DFT results

r²SCAN predicts that CaY₂Cu₉ (#166) has a ρλ along the worst axis of 14.4 ×10⁻¹⁶ Ω m². r²SCAN predicts that YZrCu₄ (#123) has a ρλ along the worst axis of 61.5 ×10⁻¹⁶ Ω m². r²SCAN predicts that MgAu4Al2 (P63/mmc) has a ρλ along the worst axis of 17.9 ×10⁻¹⁶ Ω m². r²SCAN+U predicts that FeIrO₅ (#2) has a ρλ along the worst axis of 46.5 ×10⁻¹⁶ Ω m² and a transport spin polarization P_t of -9 %. r²SCAN gives Pt₂MnGa (#139) a ρλ along the worst axis of 22.8 ×10⁻¹⁶ Ω m² and a transport spin polarization P_t of 39 %. r²SCAN predicts that BaPd3P2 (C2/m) has a ρλ along the worst axis of 43.5 ×10⁻¹⁶ Ω m². r²SCAN predicts that YScRuO₆ (#163) has a ρλ along the worst axis of 65.7 ×10⁻¹⁶ Ω m² and a transport spin polarization P_t of 100 %. r²SCAN predicts that Ti₈Pd₃Ag (#123) has a ρλ along the worst axis of 27.3 ×10⁻¹⁶ Ω m². r²SCAN predicts that Pd₅Ge (#12) has a ρλ along the worst axis of 14.2 ×10⁻¹⁶ Ω m². r²SCAN gives SrNi2Al5 (Immm) a ρλ along the worst axis of 20.3 ×10⁻¹⁶ Ω m². r²SCAN predicts that CaIr2O6 (Pnma) has a ρλ along the worst axis of 441 ×10⁻¹⁶ Ω m². r²SCAN predicts that Ca₂ZrIr₃ (#194) has a ρλ along the worst axis of 14.5 ×10⁻¹⁶ Ω m².